Simulation summary

Within MACE-MPA-0 (machine-learned potential), PtAl3InGa (I212121) is found to have a shear modulus (Hill average) of 30.25 GPa, a Young's modulus (Hill average) of 80.28 GPa, a highest zone-centre vibration of the computed cell of 295.4 cm⁻¹, an energy of mixing from PtAl4Ga and PtIn4Ga in the P4/mmm structure of 47.77 meV/atom, a Poisson's ratio (Hill average) of 0.327 and a longitudinal speed of sound in a polycrystal of 4.228 km/s.
Within Stillinger-Weber (force field), tetragonal Cd1 Hg2 Te4 Zn1 (P4̄2m, No. 111) is found to have a shear modulus (Hill average) of 17.30 GPa, a Young's modulus (Hill average) of 46.01 GPa, a highest zone-centre vibration of the computed cell of 248.9 cm⁻¹, an energy of mixing from ZnHg3Te4 and ZnCd3Te4 in the P-43m structure of -0.065 meV/atom, a Poisson's ratio (Hill average) of 0.330 and a longitudinal speed of sound in a polycrystal of 3.123 km/s.
Within PET-OMat-S (machine-learned potential), orthorhombic In2 Sc1 Zn1 (Cmcm, No. 63) is found to have a shear modulus (Hill average) of 21.85 GPa, a Young's modulus (Hill average) of 58.25 GPa, a Poisson's ratio (Hill average) of 0.333, a longitudinal speed of sound in a polycrystal of 3.618 km/s, a transverse speed of sound in a polycrystal of 1.810 km/s and an elastic Debye temperature of 218.5 K.
Ta2Pd4Ag2Hg (Cm) was studied in PET-OMAD-S (machine-learned potential), where its shear modulus (Hill average) equals 61.95 GPa, its Young's modulus (Hill average) equals 166.9 GPa, its highest zone-centre vibration of the computed cell equals 196.6 cm⁻¹, its energy of mixing from Ta2Pd4Hg3 and Ta2Pd4Ag3 in the C2/m structure equals -10.14 meV/atom, its Poisson's ratio (Hill average) equals 0.347 and its longitudinal speed of sound in a polycrystal equals 4.352 km/s.
Within PET-OMAD-S (machine-learned potential), MoRh3Zn2 (P4/mmm) is found to have a shear modulus (Hill average) of 89.10 GPa, a Young's modulus (Hill average) of 234.2 GPa, an elastic constant C11 of 336.7 GPa, an elastic constant C12 of 127.8 GPa, an elastic constant C13 of 181.8 GPa and an elastic constant C33 of 243.4 GPa.
tetragonal Al1 Cu4 In1 Sc6 (I4/mmm, No. 139) was studied in PET-OMat-S (machine-learned potential), where its shear modulus (Hill average) equals 36.97 GPa, its Young's modulus (Hill average) equals 96.16 GPa, its highest zone-centre vibration of the computed cell equals 264.5 cm⁻¹, its energy of mixing from Sc3Cu2Al and Sc3Cu2In in the P4/mmm structure equals 7.955 meV/atom, its Poisson's ratio (Hill average) equals 0.301 and its longitudinal speed of sound in a polycrystal equals 5.105 km/s.
Within DFT-LDA, GeC3 (P-4m2) is found to have a shear modulus (Hill average) of 258.4 GPa, a Young's modulus (Hill average) of 593.9 GPa, a Poisson's ratio (Hill average) of 0.149, a longitudinal speed of sound in a polycrystal of 10.71 km/s, a transverse speed of sound in a polycrystal of 6.878 km/s and an elastic Debye temperature of 1113 K.
Within MACE-MPA-0 (machine-learned potential), cubic Fe1 Rh1 Ta1 Zn1 (F4̄3m, No. 216) is found to have a shear modulus (Hill average) of 66.27 GPa, a Young's modulus (Hill average) of 180.9 GPa, an elastic constant C11 of 268.1 GPa, an elastic constant C12 of 200.7 GPa, an elastic constant C44 of 104.0 GPa and a Poisson's ratio (Hill average) of 0.365.
Within DFT (PBEsol), monoclinic Cd1 P1 Sb1 Sn1 (Cc, No. 9) is found to have a shear modulus (Hill average) of 22.65 GPa, a Young's modulus (Hill average) of 59.25 GPa and a Poisson's ratio (Hill average) of 0.308.
Within DFT (PBEsol), monoclinic F1 K1 Se2 Zr1 (P2₁/m, No. 11) is found to have a shear modulus (Hill average) of 14.05 GPa, a Young's modulus (Hill average) of 35.82 GPa, a Poisson's ratio (Hill average) of 0.275, a longitudinal speed of sound in a polycrystal of 3.315 km/s and a transverse speed of sound in a polycrystal of 1.846 km/s.
rhombohedral Ga1 O3 Sc1 (R3c, No. 161) was studied in DFT (PBEsol), where its shear modulus (Hill average) equals 77.40 GPa, its Young's modulus (Hill average) equals 204.0 GPa, its elastic constant C11 equals 328.1 GPa, its elastic constant C12 equals 171.8 GPa, its elastic constant C13 equals 116.2 GPa and its elastic constant C33 equals 251.0 GPa.
rhombohedral Cu3 Pt1 Ru1 Ta1 (R3m, No. 160) was studied in MACE-MPA-0 (machine-learned potential), where its shear modulus (Hill average) equals 51.01 GPa, its Young's modulus (Hill average) equals 140.9 GPa, its highest zone-centre vibration of the computed cell equals 326.8 cm⁻¹, its Poisson's ratio (Hill average) equals 0.381, its longitudinal speed of sound in a polycrystal equals 4.428 km/s and its transverse speed of sound in a polycrystal equals 1.941 km/s.
monoclinic Al1 Au1 Ti1 Zn1 (P2/m, No. 10) was studied in PET-OMAD-S (machine-learned potential), where its shear modulus (Hill average) equals 51.80 GPa, its Young's modulus (Hill average) equals 136.3 GPa, its Poisson's ratio (Hill average) equals 0.315, its longitudinal speed of sound in a polycrystal equals 4.588 km/s, its transverse speed of sound in a polycrystal equals 2.383 km/s and its elastic Debye temperature equals 319.5 K.
Within PET-MAD-S 1.6 (machine-learned potential), tetragonal In1 N1 Sr1 (P4/nmm, No. 129) is found to have a shear modulus (Hill average) of 40.67 GPa, a Young's modulus (Hill average) of 100.3 GPa, an elastic constant C11 of 103.3 GPa, an elastic constant C12 of 38.57 GPa, an elastic constant C13 of 32.49 GPa and an elastic constant C33 of 157.4 GPa.
monoclinic Co6 Fe1 Ni1 Pd1 (Cm, No. 8) was studied in EAM (force field), where its shear modulus (Hill average) equals 54.26 GPa, its Young's modulus (Hill average) equals 146.7 GPa, its highest zone-centre vibration of the computed cell equals 289.7 cm⁻¹, its energy of mixing from FeCo6Pd2 and FeCo6Ni2 in the C2/m structure equals 3.902 meV/atom, its Poisson's ratio (Hill average) equals 0.352 and its longitudinal speed of sound in a polycrystal equals 5.115 km/s.
Within PET-OMat-S (machine-learned potential), monoclinic TiGe₂ (titanium digermanide) (P2₁/m, No. 11) is found to have a shear modulus (Hill average) of 58.47 GPa, a Young's modulus (Hill average) of 146.9 GPa, a Poisson's ratio (Hill average) of 0.257, a longitudinal speed of sound in a polycrystal of 5.232 km/s, a transverse speed of sound in a polycrystal of 2.994 km/s and an elastic Debye temperature of 389.9 K.